strontium aluminum silicide (SrAlSi) [P63/mmc] by DFT (r2SCAN) => partial DOS of Sr 4d states at E_F per eV and Sr atom 0.64, partial DOS of Al 3p states at E_F per eV and Al atom 0.28, partial DOS of Si 3p states at E_F per eV and Si atom 0.17
silver zinc manganese selenide (AgZn2MnSe4) [I-42m] by DFT (r2SCAN) => partial DOS of Ag 4d states at E_F per eV and Ag atom 0.24, partial DOS of Zn 3d states at E_F per eV and Zn atom 0.015, partial DOS of Mn 3d states at E_F per eV and Mn atom 0.35, partial DOS of Se 4p states at E_F per eV and Se atom 0.46
Au4Zn5 [I4/mmm] by DFT (r2SCAN) => partial DOS of Au 5d states at E_F per eV and Au atom 0.057, partial DOS of Zn 3d states at E_F per eV and Zn atom 0.005
Cu-Ag-Au-Zn compound CuAgAuZn [I-4m2] by DFT (r2SCAN) => partial DOS of Cu 3d states at E_F per eV and Cu atom 0.087, partial DOS of Ag 4d states at E_F per eV and Ag atom 0.046, partial DOS of Au 5d states at E_F per eV and Au atom 0.068, partial DOS of Zn 3d states at E_F per eV and Zn atom 0.005
iron silver antimonide (FeAgSb6) [C2/m] by r2SCAN+rVV10 => partial DOS of Fe 3d states at E_F per eV and Fe atom 0.65, partial DOS of Ag 4d states at E_F per eV and Ag atom 0.14, partial DOS of Sb 5s states at E_F per eV and Sb atom 0.038, partial DOS of Sb 5p states at E_F per eV and Sb atom 0.24
potassium mercury bromide (K2Hg2Br5) [C2/m] by r2SCAN+rVV10 => partial DOS of Hg 5d states at E_F per eV and Hg atom 0.002, partial DOS of Br 4p states at E_F per eV and Br atom 0.048
Mn-Ni-Ga-Al compound Mn3Ni9Ga3Al [Pm-3m] by DFT (r2SCAN) => partial DOS of Mn 3d states at E_F per eV and Mn atom 0.24, partial DOS of Ni 3d states at E_F per eV and Ni atom 0.78, partial DOS of Ga 4s states at E_F per eV and Ga atom 0.045, partial DOS of Ga 4p states at E_F per eV and Ga atom 0.33, partial DOS of Al 3p states at E_F per eV and Al atom 0.34
Ag2CsP2Se6 [P-1] by r2SCAN+rVV10 => partial DOS of Ag 4d states at E_F per eV and Ag atom 0.43, partial DOS of P 3p states at E_F per eV and P atom 0.045, partial DOS of Se 4p states at E_F per eV and Se atom 0.74
Y-Sc-Ga-Al compound YScGaAl [F-43m] by DFT (r2SCAN) => partial DOS of Y 4d states at E_F per eV and Y atom 0.46, partial DOS of Sc 3d states at E_F per eV and Sc atom 0.63, partial DOS of Ga 4s states at E_F per eV and Ga atom 0.055, partial DOS of Ga 4p states at E_F per eV and Ga atom 0.13, partial DOS of Al 3p states at E_F per eV and Al atom 0.18
Ag-Zn-Al compound AgZnAl2 [C2/m] by DFT (r2SCAN) => partial DOS of Ag 4d states at E_F per eV and Ag atom 0.056, partial DOS of Zn 3d states at E_F per eV and Zn atom 0.011, partial DOS of Al 3p states at E_F per eV and Al atom 0.26
Ba3Ga2Al2 [Immm] by DFT (r2SCAN) => partial DOS of Ba 5d states at E_F per eV and Ba atom 0.73, partial DOS of Ga 4s states at E_F per eV and Ga atom 0.018, partial DOS of Ga 4p states at E_F per eV and Ga atom 0.90, partial DOS of Al 3p states at E_F per eV and Al atom 0.65
La-Y-Mg compound LaY2Mg [Immm] by DFT (r2SCAN) => partial DOS of La 5d states at E_F per eV and La atom 1.37, partial DOS of La 4f states at E_F per eV and La atom 0.17, partial DOS of Y 4d states at E_F per eV and Y atom 1.39
Ba-Ag-Zn-Ga compound Ba2Ag6ZnGa [R-3m] by DFT (r2SCAN) => partial DOS of Ba 5d states at E_F per eV and Ba atom 0.89, partial DOS of Ag 4d states at E_F per eV and Ag atom 0.048, partial DOS of Zn 3d states at E_F per eV and Zn atom 0.008, partial DOS of Ga 4s states at E_F per eV and Ga atom 0.085, partial DOS of Ga 4p states at E_F per eV and Ga atom 0.62
Ca-Mg-Rh compound CaMg3Rh4 [P4/mmm] by DFT (r2SCAN) => partial DOS of Ca 3d states at E_F per eV and Ca atom 0.19, partial DOS of Rh 4d states at E_F per eV and Rh atom 0.63
vanadium tungsten boride (VWB2) [Pmc21] by DFT (r2SCAN) => partial DOS of V 3d states at E_F per eV and V atom 1.02, partial DOS of W 5d states at E_F per eV and W atom 0.53, partial DOS of B 2p states at E_F per eV and B atom 0.080
V3Rh3Pd2 [Immm] by DFT (r2SCAN) => partial DOS of V 3d states at E_F per eV and V atom 1.15, partial DOS of Rh 4d states at E_F per eV and Rh atom 0.49, partial DOS of Pd 4d states at E_F per eV and Pd atom 0.37
Pt4Au2Si7 [C2/m] by DFT (r2SCAN) => partial DOS of Pt 5d states at E_F per eV and Pt atom 0.089, partial DOS of Au 5d states at E_F per eV and Au atom 0.051, partial DOS of Si 3p states at E_F per eV and Si atom 0.14
iron cobalt germanide (FeCo6Ge) [P-6m2] by DFT (r2SCAN) => partial DOS of Fe 3d states at E_F per eV and Fe atom 0.61, partial DOS of Co 3d states at E_F per eV and Co atom 1.12, partial DOS of Ge 4s states at E_F per eV and Ge atom 0.044, partial DOS of Ge 4p states at E_F per eV and Ge atom 0.27
Ca-Mg-In compound Ca2Mg15In2 [R-3m] by DFT (r2SCAN) => partial DOS of Ca 3d states at E_F per eV and Ca atom 0.60, partial DOS of In 5s states at E_F per eV and In atom 0.040, partial DOS of In 5p states at E_F per eV and In atom 0.38
La-Sc-Pt-Al compound LaScPt2Al [I-4m2] by DFT (r2SCAN) => partial DOS of La 5d states at E_F per eV and La atom 1.04, partial DOS of La 4f states at E_F per eV and La atom 0.13, partial DOS of Sc 3d states at E_F per eV and Sc atom 1.01, partial DOS of Pt 5d states at E_F per eV and Pt atom 0.25, partial DOS of Al 3p states at E_F per eV and Al atom 0.78
MgPdZnGa2 [P21/m] by DFT (r2SCAN) => partial DOS of Pd 4d states at E_F per eV and Pd atom 0.15, partial DOS of Zn 3d states at E_F per eV and Zn atom 0.009, partial DOS of Ga 4s states at E_F per eV and Ga atom 0.056, partial DOS of Ga 4p states at E_F per eV and Ga atom 0.30
Bi3S2Se2 [C2/m] by r2SCAN+rVV10 => partial DOS of Bi 6s states at E_F per eV and Bi atom 0.006, partial DOS of Bi 6p states at E_F per eV and Bi atom 0.66, partial DOS of Se 4p states at E_F per eV and Se atom 0.097, partial DOS of S 3p states at E_F per eV and S atom 0.091
V3Cr3Ga2 [R32] by DFT (r2SCAN) => partial DOS of V 3d states at E_F per eV and V atom 0.48, partial DOS of Cr 3d states at E_F per eV and Cr atom 0.45, partial DOS of Ga 4s states at E_F per eV and Ga atom 0.027, partial DOS of Ga 4p states at E_F per eV and Ga atom 0.20
CaAgGe [Pnma] by DFT (r2SCAN) => partial DOS of Ca 3d states at E_F per eV and Ca atom 0.23, partial DOS of Ag 4d states at E_F per eV and Ag atom 0.064, partial DOS of Ge 4s states at E_F per eV and Ge atom 0.020, partial DOS of Ge 4p states at E_F per eV and Ge atom 0.46